DFT results

ordered PbBrI₀.₇₅Cl₀.₂₅ (Cm, no. 8)
functional: PET-OMAD-S (machine-learned potential)
remark: doubtful: it includes the strain energy of another functional's geometry
mixing energy relative to PbBrI and PbBrCl in the P21/m structure: 8.868 meV/atom

ordered PbBrI₀.₅Cl₀.₅ (Pm, no. 6)
functional: rSCAN
remark: doubtful: it includes the strain energy of another functional's geometry
mixing energy relative to PbBrI and PbBrCl in the P21/m structure: 17.87 meV/atom